Calculated properties

FeCoB₂ [P2₁/m, No. 11], (010) surface, t_film = 7.5 Å | GGA-PBE | surface energy 3.02 J/m^2
Te2GeO6 [P21/c], (010) surface, 10.3 Å film | GGA-PBEsol | mean distance to the closest neighbouring atom 1.892 Å | height difference between the highest and lowest nuclei in the film 9.148 Å | shortest interatomic distance 1.804 Å